{"formula": "ordered Hf0.5Zr0.5O2", "sg": "Pc", "case": "substitutional Co on the Hf site, polar orthorhombic phase, Hf and Zr in alternate (001) planes, charge -2, spin 3/2, about C1 symmetry, nucleus: Co with 6 O at 2.08 to 2.28 Å, part of the defect and with the most spin", "xc": "PBEsol on HSE06 geometries", "site spin magnetisation (Voronoi-cell integration) [electrons]": 2.605}
{"formula": "the reaction Mo(cyclo[CCHCHCHCH])(CH2CHCH2)(CO)2* → Mo(CH2CHCH2)(CO)2* + cyclo[CCHCHCHCH]* on Mo(321)", "xc": "harmonic transition-state theory on rev-vdW-DF2", "remark": "this method missed its lab check on barriers; an adsorbate's ring lies on the surface, and has nearly left its metal; the saddle has no imaginary mode on a rigid slab", "decadic logarithm of the forward rate coefficient in s⁻¹ at 200 °C": 4.8, "decadic logarithm of the forward rate coefficient in s⁻¹ at 300 °C": 6.3, "decadic logarithm of the forward rate coefficient in s⁻¹ at 400 °C": 7.3}
{"formula": "Ga-Zn-O in the amorphous phase (Ga:Zn at. ratio 5:1)", "case": "O atom (bonded to 2 Ga and 1 Zn; 3.53 Å from the defect) at interstitial H (charge -1; as H on metal; nearest metals Ga at 1.6 Å, Ga at 2.3 Å, Ga at 2.8 Å, Ga at 2.9 Å and Zn at 3.0 Å)", "xc": "HSE06 on r²SCAN geometries", "remark": "such values missed their lab check; a learned potential made the glass; usually not the lowest form at this charge", "¹⁷O quadrupolar coupling constant C_Q [MHz]": 5.84}
{"formula": "monoclinic HfO2", "case": "substitutional Ta on the Hf site paired with substitutional Ba on the Hf site, q = 0, S = 1/2, approximately C1 symmetry", "xc": "HSE", "remark": "this charge is never the stable one", "summed spin population Σρ(Ba) [electrons]": 0.02, "summed spin population Σρ(Hf) [electrons]": -0.03, "summed spin population Σρ(O) [electrons]": 1.01, "summed spin population Σρ(Ta) [electrons]": 0.00}